First-principles data

DFT-HSE06 run on normal spinel magnesium aluminate, -1.6% biaxial strain in the (111) plane finished: calculated min. direct gap = 7.392 eV
DFT-r2SCAN run on K2H2I3Br (#156) finished: mean clamped-ion dielectric constant = 2.560, long-wavelength index of refraction (isotropic average) = 1.600, birefringence Δn (n_e − n_o) = 0.329
HISS run on CdPb2S3 (#71) finished: calculated E_g = 1.45 eV
DFT-HSE06 run on NaTbO2 (I41/amd), +1% biaxial strain in the (001) plane, other dimensions held finished: largest local spin magnetic moment μ_spin = 5.883 Bohr magnetons
evGW@r²SCAN run on HfSSe (P3m1), -3% biaxial strain in the (0001) plane finished: calculated E_g = 1.34 eV
optPBE-vdW run on Ni2ScP2 (#139) finished: density of states within about 0.2 eV of the Fermi energy = 0.323 states/eV per atom
PBEsol+SOC run on CeCuSeTe (R-3m) finished: density of states within about 0.2 eV of the Fermi energy = 2.342 states/eV per atom, largest local spin magnetic moment μ_spin = 0.748 Bohr magnetons, maximum absolute site-resolved orbital moment m_orb = 1.074 Bohr magnetons
DFT-HSE06 run on CaHgC4N4S4 (#82) finished: calculated E_g = 3.42 eV